Simulation summary

Task: estimate the DFT (r2SCAN) result for orthorhombic Hf3Mn2Ga6 [Pmmn, No. 59].
Answer: modulus of rigidity (G) 74 GPa and modulus of elasticity 182 GPa

Q: What does DFT (r2SCAN) give for cubic Pa15ZrN16 [Im-3m, No. 229]?
A: The ρ_calc is 13.15 g/cm3, the decomposition energy ΔE_d (compound minus competing phases) is 8 meV per atom, the atomisation energy per atom is 7.30 eV/atom and the N(E_F) is 0.54 per eV per atom.